Simulation summary

## non-crystalline SiCN hydrogenated to 39 at.% H (cell formula Si36N22C28H54), reaction Si-C + NH3 → Si-NH2 + H-C of one molecule with one Si-C bond, one reaction site picked for a low-lying product, bond length 1.89 Å, first shell of the attacked Si: 1 H, 1 N and 2 C, of the leaving C: 1 H and 3 Si at 90°, 110° and 146° to the bond
PBE0-D3(BJ) on r2SCAN+rVV10 geometries results
remark: the glass is a bond-switching model
theoretical gap of the cell at Γ (before the molecule comes): 5.49 eV
theoretical gap of the cell at Γ (with the molecule beside it, before it reacts): 5.46 eV
theoretical gap of the cell at Γ (at the transition state): 5.05 eV
theoretical gap of the cell at Γ (in the product): 5.50 eV